Calculated properties

When a pair made of O on the As site and Mg on the Ga site in zinc-blende GaAs (charge -2, atom: As with 3 Ga at 2.42 to 2.44 Å and 1 Mg at 2.69 Å, 2.7 Å from the defect) is calculated with PBEsol ΔSCF on r2SCAN geometries (remark: such values missed their lab check; one k-point can split like atoms by about 0.3 eV), the core-level As 3d binding-energy shift (relative to the perfect crystal) is -0.81 eV. We ran HSE06 on Ti on the B site in cubic BAs (F4̄3m, no. 216) (charge-state-specific ground-state geometry) (remark: not checked against measurements) and found that its transition level above the valence band top at a hydrostatic volume change of -1.5% (0/-1) is 1.347 eV, its transition level above the valence band top at a hydrostatic volume change of +1.5% (0/-1) is 1.351 eV, its transition level above the valence band top at -2% biaxial strain in the (001) plane in the most favourable orientation (0/-1) is 1.325 eV, its transition level above the valence band top at +2% biaxial strain in the (001) plane in the most favourable orientation (0/-1) is 1.214 eV, its transition level above the valence band top at -1% strain under uniaxial stress along [110] in the most favourable orientation (0/-1) is 1.303 eV and its transition level above the valence band top at +1% strain under uniaxial stress along [110] in the most favourable orientation (0/-1) is 1.315 eV. We ran DD-RSH-CAM on interstitial B in cristobalite-like GeSe2 (I-42d) (remark: a lower state may be missing; a further charge may be stable; this method missed its lab check) and found that its lowest stable charge is -3 e. When the etch step CHF3(g) → CHF2 (on 1 P) + F (on 1 In) (CHF3 breaking its C-F bond) on adsorbate-free InP(110) (1.47 nm² surface cell) is calculated with rev-vdW-DF2//r2SCAN+rVV10 (remark: not checked against measurements), the adsorption energy before reaction (negative if bound) is -0.26 eV and the reaction energy (from the separated reactants to the product) is -0.76 eV. When a Be-vacancy complex in cubic diamond (C) (spin-polarized, total moment 1 μB at charge state -1 and 2 μB at charge state -2) is calculated with HSE06 (remark: such values missed their lab check), the relaxation energy (charge -1, from the geometry of charge -2) is 0.08 eV, the Huang Rhys factor (charge -1, from the geometry of charge -2) is 1.5, the effective phonon energy (charge -1, along the -1/-2 configuration coordinate) is 55 meV, the relaxation energy (charge -2, from the geometry of charge -1) is 0.13 eV, the Huang Rhys factor (charge -2, from the geometry of charge -1) is 2.1 and the effective phonon energy (charge -2, along the -1/-2 configuration coordinate) is 64 meV. When an ordered monolayer of the alcohol C8H18O (R-OH → RO* + H*, R = octyl, H* on a surface anion) on clean rutile GeO₂(110) slab (coverage 4.2 molecules nm⁻², 3 per surface cell) is calculated with optB88-vdW on rev-vdW-DF2 geometries (remark: this kind of calculation missed its lab check; sensitive to the slab's thickness; such changes were mostly too negative; protons moved, so the layer isn't quite the equation's product), the change in work function on coating (the step in the vacuum level, with no band bending) is -2.31 eV. When N on Si's site near the interface of pseudomorphic Si0.75Ge0.25 on Si(001) (Si side of interface 1, d = 7.2 Å) is calculated with TASK (remark: one site in one model; one charge is only metastable; the same calculation in HSE06 missed its lab check), the transition level above valence band of Si0.75Ge0.25 (+1/0) is -0.09 eV. We ran r2SCAN on an O atom (bonded to 3 Ga; to 4 Ga without the defect; 3.42 Å from the defect) at interstitial H (charge +1; as a hydroxyl; nearest metals Ga at 2.5 Å, Ga at 2.5 Å, Ga at 2.7 Å, Ga at 2.9 Å and Ga at 3.1 Å) in glassy Ga₂O₃ (remark: not checked against measurements; a learned potential made the glass; without the cell's charged background, about 0.2 eV higher per unit of positive charge; with the core hole its sign may differ) and found that its initial-state O 1s binding-energy shift (relative to its element's mean in the defect-free film) is 0.51 eV and its initial-state O 1s binding-energy shift (relative to the same atom without the defect) is 0.39 eV. When interstitial hydrogen near the SiO₂/Si(001) heterointerface (d = 2.7 Å from interface 1 into a-SiO₂, bonding: 1 O (q = +1), 1 Si (q = -1)) is calculated with HISS (remark: one site in one model; its depth differs with its charge; the same calculation in HSE06 missed its lab check), the transition level above valence band of Si (+1/-1) is 1.24 eV. When a Cl atom (in Cl4Si2; bonded to Si, and to La of the surface; one of 2 alike) of reacted Si2Cl6 (split into Cl4Si2 (on La and O) and 2 × Cl (on La)) on bare hexagonal La2O3(0001) (coverage 0.83 per nm²) is calculated with r2SCAN ΔSCF on r2SCAN+rVV10 geometries (remark: not checked against measurements; other products may be lower; a little less sure, as it converged slowly), the core-level Cl 2p3/2 binding-energy shift (relative to Cl bonded to Si in gaseous Si2Cl6) is -2.23 eV and the final-state (screening) part of the Cl 2p3/2 shift (relative to Cl bonded to Si in gaseous Si2Cl6) is -1.11 eV. We ran HSE06+D3(BJ)//r2SCAN+rVV10 on Zn2 supported on trimethylsilylated α-cristobalite SiO₂(101) with OSiMe3 and OH surface densities of 2.4 and 2.4 nm⁻², respectively (lowest-lying isomer found, unreacted with the support) (remark: the same calculation in r2SCAN+rVV10 missed its lab check; an atom lies within the surface; may include a change of the surface itself; includes the cost of raising sunken adatoms to the surface) and found that its binding energy per atom against isolated adatoms (positive if bound) is -0.07 eV and its energy to detach one atom as an isolated adatom is -0.13 eV. When Na on Mg's site next to Na on Mg's site in MgO (Fm-3m) (charge -1, spin 1/2, about C2v symmetry, nucleus: Mg with 6 O at 2.09 to 2.11 Å, 3.43 Å from the atom with the most spin, mean of 2 alike) is calculated with r2SCAN on HSE06 geometries (remark: HSE06, which gave the structure, may spread the hole too far), the quadrupole coupling eQVzz/h of ²⁵Mg is 0.67 MHz and the net spin on the atom (in its Voronoi cell) is -0.002 electrons. When a SnSSe (Se-Sn-S from the bottom) on HfSe₂ bilayer midway between AbC AcB and AbC BaC stacking (stacking listed bottom to top, anions in uppercase, layers strained to a common in-plane lattice constant) is calculated with HSE06-D3(BJ) on r2SCAN+rVV10 geometries (remark: not checked against measurements; sensitive to the layer spacing, which this method didn't relax), the energy relative to AbC AcB stacking is 32.29 meV per unit cell. When a Mo atom (in ClMoO2; bonded to 2 O and Cl, and to N and Ta of the surface) of the adsorbed product of the step MoO2Cl2 → MoO2Cl* + Cl* on clean c-TaN(100) with a distorted structure (adsorbed at a surface density of 0.65 × 10¹⁴ per cm²) is calculated with r2SCAN+rVV10 (remark: the thin slab distorts; the surface is metastable, as it has a lower form; the program warned about the relaxation's electronic state; the product may have lower forms), the shortest bond length Mo-O is 1.93 Å, the longest bond length Mo-O is 1.95 Å, the bond length Mo-Cl is 2.27 Å, the bond length Mo-N (to the surface) is 2.26 Å, the bond length Mo-Ta (to the surface) is 2.50 Å and the height above the adsorbate-free surface's top heavy atom is 1.5 Å. We ran r2SCAN+rVV10 on a free-standing (1̄11) slab of monoclinic (P21/c) ZrO₂ with 6 cation layers (clean film with 1 Mg on the Zr sublattice and 1 O vacancy per cell (A = 44 Å²), Mg in the cation layer nearest the vacuum) (remark: not checked against measurements) and found that its mean change on doping in the bond vectors of cation layer 1 (counted from the face near the dopants) is 0.45 Å, its mean change on doping in the bond vectors of cation layer 2 (counted from the face near the dopants) is 0.10 Å, its mean change on doping in the bond vectors of cation layer 3 (counted from the face near the dopants) is 0.04 Å, its mean change on doping in the bond vectors of cation layer 4 (counted from the face near the dopants) is 0.02 Å, its mean change on doping in the bond vectors of cation layer 5 (counted from the face near the dopants) is 0.01 Å and its mean change on doping in the bond vectors of cation layer 6 (counted from the face near the dopants) is 0.01 Å. We ran r2SCAN on HSE06 geometries on a pair made of Na on the Sr site and Na on the Sr site in antiferrodistortive TiSrO₃ (charge -1, spin 1/2, about C1 symmetry, nucleus: O with 2 Ti at 2.07 Å and 2 Sr at 2.75 to 2.79 Å, with the most spin) (remark: this charge is never the stable one; some of the distortion may be the host's own) and found that its quadrupole coupling eQVzz/h of ¹⁷O is -9.56 MHz and its net spin on the atom (in its Voronoi cell) is 0.576 electrons. When Ir substituting for one Ni atom at a depth of 0.7 Å in Si-terminated NiSi₂(111) is calculated with BEEF-vdW on rescaled rev-vdW-DF2 geometries (remark: the same calculation in rev-vdW-DF2 missed its lab check on pure metals), the substitution energy (Ir taken from solid Ir, Ni returned to ferromagnetic solid Ni) is -0.46 eV and the segregation energy (from the like site 3.8 Å deep, negative if this site is favored) is 0.19 eV. We ran r2SCAN on r2SCAN+rVV10 geometries on a surface Mo atom (bonded to 10 Mo, and to Hf of the adsorbate; 0.1 Å below the adsorbate-free surface's top heavy atom) beside intact adsorbed Hf(OtBu)4 on clean Mo(110) surface (adsorbed at a surface density of 0.65 × 10¹⁴ per cm²) and found that its Bader charge of Mo (ground state) is -0.26 e and its Bader charge of Mo (with the core hole, counting its charge) is -0.72 e. We ran CCSD(T)//ωB97X-D3(BJ) on the gas-phase ion-pair formation e⁻ + Co(CO)(NO)(NCMe) → Co(NO)(NCMe)⁻ + CO⁺ + e⁻ (NCMe: acetonitrile) (remark: not checked against measurements; some of this molecule's thresholds have a large triples correction) and found that its thermochemical threshold energy at 0 K is 14.35 eV. When an ordered monolayer of the sulfonic acid C10H5F17O3S (R-SO3H → RSO3* + H*, R = 1H,1H,2H,2H-perfluorodecyl, H* on a surface anion) on adsorbate-free α-Al₂O₃(11̄02) is calculated with BEEF-vdW on rev-vdW-DF2 geometries (remark: this kind of calculation missed its lab check), the packing density with the lowest energy per molecule (out of 2.05, 2.74 and 3.08) is 3.08 molecules/nm². When the bound O–vacancy pair, with the vacancy on the C site, in ZrC (Fm3̄m, no. 225) (O neighboring 6 Zr, incl. C vacancy formation, μ_O from O₂(g), μ_C from pure C) is calculated with r2SCAN+rVV10 on rescaled r2SCAN geometries (remark: not checked against measurements), the solution energy (without zero-point energy) is -4.82 eV and the solution energy (with zero-point energy from r2SCAN) is -4.80 eV. When an O atom (bonded to 4 In; 2.70 Å from the defect) at interstitial H (charge +1; as a hydroxyl; nearest metals In at 2.6 Å, In at 2.6 Å, In at 2.6 Å, In at 2.7 Å and In at 2.8 Å) in glassy In₂O₃ is calculated with r2SCAN (remark: not checked against measurements; a learned potential made the glass; without the cell's charged background, about 0.2 eV higher per unit of positive charge; with the core hole its sign may differ), the initial-state O 1s binding-energy shift (relative to its element's mean in the defect-free film) is 0.61 eV and the initial-state O 1s binding-energy shift (relative to the same atom without the defect) is 0.32 eV. We ran r2SCAN+rVV10 on a Ga DB backed by three N atoms near the interface of SiO₂ with the polar faces of GaN (0.7 Å into the GaN from interface 1, the Ga face, (0001), of GaN against SiO2, total charge 0, reaction: among the atoms of Ga-H + H′2, a step that breaks Ga-O, Ga-H and H-H and forms Ga-H and H-H) (remark: one path at one site in one model; a more direct path may be much lower; not checked against measurements) and found that its forward barrier is 0.87 eV. We ran HSE06 on Ga on Si's site near the interface of Si3N4 on the polar faces of Al0.25Ga0.75N (4.0 Å into the amorphous Si3N4 from interface 1, the metal face, (0001), of Al0.25Ga0.75N against Si3N4, at a site bonded to 4 N) (remark: one site in one model) and found that its net spin moment (charge state 0) is 1 μB, its length of the Ga atom's shortest bond, to N (charge state 0) is 1.810 Å, its intrinsic atomic orbital (IAO) charge of the Ga atom (charge state 0) is 0.89 e and its largest Hirshfeld spin of one atom, on N (charge state 0) is 0.55 μB.